formula & system & functional & remark & passivation reaction energy (negative if exothermic) exchanging atoms with trigonal Se and N2 molecules (Fermi level at mid-gap of Si) [eV] \\
\hline
N dangling bond (backed by two Si) with Se in place of the N near the interface of nitrided SiO2 on Si(110) & at a depth of 0.2 Å in the Si from interface 2 & HSE06 & one site in one model; the defect moves or rebonds away from this site; not checked against measurements & 0.77 \\